DFT results

## InGaZnO4 with an amorphous structure, O atom (bonded to 2 In and 1 Ga; 3.38 Å from the defect) at an O vacancy (charge 0; the missing O was bonded to 1 In, 1 Ga and 1 Zn; nearest metals In at 1.6 Å, Ga at 1.7 Å, Zn at 2.2 Å, Zn at 3.0 Å and Ga at 3.6 Å)
HSE06 on r2SCAN geometries results
remark: such values missed their lab check; a learned potential made the glass
C_Q(¹⁷O): 6.28 MHz